Simulation summary

[rVV10] Sn4TeS7 [P3m1, #156]: formation energy = -0.4 eV/atom